{"formula": "silicon vacancy close to the Si(001)/Si4O5N2 interface", "case": "3.3 Å from interface 2 into the Si, bonded to 4 Si atoms", "xc": "DFT-HSE06", "remark": "one site in one model; a metastable level; includes a wider rearrangement of the stack; the carrier is trapped on other atoms nearby; its rebonding leaves an atom further out short of a bond; not converged with the cell's size; a broken-symmetry spin state; this method missed its lab check", "transition level above valence band of Si (0/-1) [eV]": 1.13, "transition level below conduction band of Si (0/-1) [eV]": -0.01, "transition level above valence band of amorphous Si4O5N2 (0/-1) [eV]": 3.34, "transition level below conduction band of amorphous Si4O5N2 (0/-1) [eV]": 2.67, "transition level above valence band of Si (-1/-2) [eV]": 1.11, "transition level below conduction band of Si (-1/-2) [eV]": 0.01}
{"formula": "an N vacancy with added 2 F near the interface of Si2N2O on Si(001)", "case": "0.2 Å into the Si from interface 1", "xc": "TASK", "remark": "one site in one model; one charge is only metastable; the same calculation in HSE06 missed its lab check", "transition level above valence band of Si (+3/+2) [eV]": -0.27, "transition level above valence band of Si (+2/+1) [eV]": -0.08}
{"formula": "interstitial Si near the interface of HfO2/SiO2 on Si(001)", "case": "2.6 Å into the amorphous SiO2 from interface 1, the upper (001) face of Si against SiO2, bonded to 2 O at charge +2, bonded to 1 O + 2 Si at charge -2", "xc": "TASK", "remark": "one site in one model; one charge is only metastable; includes a wider rearrangement of the stack; the defect moves or rebonds away from this site; the same calculation in HSE06 missed its lab check", "transition level above valence band of Si (+1/0) [eV]": -1.17, "transition level above valence band of Si (0/-1) [eV]": 1.30}
{"formula": "N on Si's site with added H near the interface of nitrided SiO2 on Si(001)", "case": "7.6 Å into the Si from interface 1", "xc": "DFT-r2SCAN", "remark": "one site in one model; one charge is only metastable; the passivant doesn't stay bonded at the defect; the same calculation in HSE06 missed its lab check", "transition level above valence band of Si (+1/0) [eV]": -0.57}
{"formula": "N_Si–H complex near the Si(001)/HfO2 interface", "case": "at a depth of 8.2 Å in Si, measured from interface 2 between its lower (001) face and HfO2", "xc": "HISS", "remark": "one site in one model; one charge is only metastable; the same calculation in HSE06 missed its lab check", "transition level above valence band of Si (+2/+1) [eV]": -0.26}
{"formula": "interstitial H near the interfaces of the ZrO2/SiO2 stack on Si(001)", "case": "0.4 Angstrom into the amorphous ZrO2 layer from interface 2, the first SiO2–ZrO2 interface, bonded to 1 O at charge +1, to 2 Zr at charge -1", "xc": "HISS", "remark": "one site in one model; includes a wider rearrangement of the stack; its depth differs with its charge; the same calculation in HSE06 missed its lab check", "transition level above valence band of Si (+1/-1) [eV]": 0.85}
{"formula": "near-interfacial oxygen vacancy in the Al2O3/Si(001) system", "case": "lower Si(001) face, interface 2 with a-Al2O3, site 2.3 Å into the Al2O3, bonded to 3 Al", "xc": "TASK", "remark": "one site in one model; one charge is only metastable; includes a wider rearrangement of the stack; not converged with the cell's size; a lower structure may be missing; the same calculation in HSE06 missed its lab check", "transition level above valence band of Si (+2/+1) [eV]": 1.20}
{"formula": "silicon vacancy close to the Si(001)/Si3N4 interface", "case": "2.5 Å from interface 1 into the Si, bonded to 4 Si atoms", "xc": "HISS", "remark": "one site in one model; includes a wider rearrangement of the stack; the carrier is trapped on other atoms nearby; its rebonding leaves an atom further out short of a bond; not converged with the cell's size; the same calculation in HSE06 missed its lab check", "transition level above valence band of Si (+1/0) [eV]": 0.71, "transition level above valence band of Si (0/-1) [eV]": 0.86, "transition level above valence band of Si (-1/-2) [eV]": 1.35}